Computed values

Formula; System; Theory; Remark; Increase in s-electron count within the atomic sphere relative to the same atom without the defect
amorphous gallium zinc oxide with an atomic Ga:Zn ratio of 2:1; "Ga atom (with a share of the trapped electrons; neighbours O at 1.88, 1.89 and 2.01 Å; nearest metal Zn at 2.39 Å; 3.34 Å from the defect) at interstitial H (charge -1; as a hydroxyl; nearest metals Ga at 2.5 Å, Zn at 2.6 Å, Ga at 2.7 Å, Zn at 2.7 Å and Zn at 2.9 Å)"; r2SCAN meta-GGA; "a learned potential made the glass; metals trap two of the electrons; includes a lasting rearrangement of the glass"; 0.13
amorphous In-Ga oxide (In:Ga = 1:5); "Ga atom (with a share of the trapped electrons; neighbours O at 1.89, 1.91 and 1.92 Å; nearest metal Ga at 2.44 Å; 4.76 Å from the defect) at interstitial H (charge -1; as a hydroxyl; nearest metals Ga at 2.2 Å, In at 2.6 Å, Ga at 2.8 Å, Ga at 2.8 Å and Ga at 3.1 Å)"; r2SCAN meta-GGA; "a learned potential made the glass; metals trap two of the electrons, and in HSE06 such forms are almost never as stable as charge +1; includes a lasting rearrangement of the glass"; 0.09
amorphous indium zinc oxide with an atomic In:Zn ratio of 2:1; "In atom (with a share of the trapped electrons; neighbours O at 2.06, 2.14, 2.21 and 2.24 Å; nearest metal Zn at 2.73 Å; 5.04 Å from the defect) at interstitial H (charge -1; as a hydroxyl; nearest metals Zn at 2.3 Å, Zn at 2.4 Å, Zn at 2.7 Å, In at 2.7 Å and In at 3.0 Å)"; r2SCAN meta-GGA; "a learned potential made the glass; it may ionize in a larger cell; metals trap two of the electrons, and in HSE06 such forms are almost never as stable as charge +1"; 0.10